First-principles data

| Crystal | Space group | Case | Theory | Remark | Result | lab value |
|---|---|---|---|---|---|---|
| rhombohedral InAlO3 | R32, no. 155 | - | r2SCAN meta-GGA | - | electron effective mass m* 0.29 m0 | - |
| trigonal Zn3HgSeSTe2 | P3m1, no. 156 | - | MACE-MPA-0 (machine-learned potential) | - | mean atomic volume 27 Å³ per atom | - |
| orthorhombic TiHfO4 | Cmmm, no. 65 | +1.6% isotropic strain within the (001) plane | GGA-PBEsol | - | computed E_g 2.1 eV | TiHfO4 (orthorhombic, Pbcn): optical gap 3.42 eV (nanostructure, nanocrystalline sputtered film, allowed indirect transition, optical transmission) |
| monoclinic TiPtS4 | C2/m, no. 12 | - | PBE+D3(BJ) | - | mean atomic volume 18 Å³ per atom | - |
| cubic Mg4N | Pm-3m, no. 221 | - | WC | - | D(E) averaged from about 0.2 eV below to about 0.2 eV above E_F 0.374 states/eV per atom | - |
| WSnS3Se | - | 2D sheet | HSE03 | doubtful: this k-mesh is coarse for a metal | E_vac − E_F 6.1 eV | - |
| monoclinic Ag3Pd3Sn2 | Pm, no. 6 | in the Ag3Cu3Sn2 lattice | AM05 | - | computed E_g 0.0 eV | - |
| monoclinic yttrium orthoscandate | P2/m, no. 10 | - | GGA-PBE | - | mean atomic volume 13 Å³ per atom | - |
| Lu3Al5VO14 | P321 | - | PBE+U | - | unit-cell edge length a 7.778 Å; length of lattice vector c 4.924 Å | - |
| hexagonal TiCo6Ge6 | P6/mmm, no. 191 | -3.6% isotropic strain within the (11-20) plane | GGA-PBEsol | - | unit-cell edge length a 4.864 Å; length of lattice vector c 7.367 Å; crystallographic density D_x 8.932 g/cc; average nearest-neighbor distance 2.347 Å; shortest Ti–neighbor distance in the first coordination shell 2.465 Å; longest Ti–neighbour distance in the first coordination sphere 3.142 Å | - |
| AuPb2Si2 | Aea2 | - | SevenNet-0 (machine-learned potential) | - | mean atomic volume 23 Å³ per atom | - |
| trigonal Al2AsSb | P3m1, no. 156 | - | PET-OMAD-S+D3(BJ) (machine-learned potential) | - | elastic stiffness constant C44 25.43 GPa; Hill-averaged Poisson ratio 0.296; estimated Vickers hardness (empirical correlation) 4.421 GPa; v_L (polycrystal) 4.941 km/s; transverse sound velocity v_t of the polycrystalline aggregate 2.657 km/s; θ_D^el 301.7 K | - |